r2SCAN molecular dynamics gives the recoil ejection of H from the surface of a-SiO<sub>2</sub> with 2.1 OSi(CH3)3 and 2.1 OH per nm² (kick along the outward normal to the H atom, which has 1 H-O bond to the surface and lies 3.80 Å below the highest atom, 1.45 nm² cell at 0 K, one trajectory after a recoil of 8.55 eV) (remark: a learned potential made the glass) a sphere-integrated magnetic moment on the H after 15.12 fs of 0.20 μB, a sphere-integrated magnetic moment on the H after 18.27 fs of 0.29 μB, a sphere-integrated magnetic moment on the H after 21.54 fs of 0.36 μB, a sphere-integrated magnetic moment on the H after 24.84 fs of 0.38 μB, a sphere-integrated magnetic moment on the H after 28.13 fs of 0.38 μB and a sphere-integrated magnetic moment on the H after 31.43 fs of 0.38 μB.